Compound & System & Functional & Remark & Barrier to jump into a neighbouring Zr vacancy [eV] & E$_a$(vacancy hop) − E$_a$(Zr self-hop), from barrier difference minus vacancy binding [eV] \\
\hline
Re at an Zr site in a-ZrB$_2$ & mean over sites & DFT (r2SCAN) & not checked against measurements; a learned potential made the glass; the electronic state varies in some hops; sites were chosen for an easy hop of the host's atom & 2.38 & 0.97 \\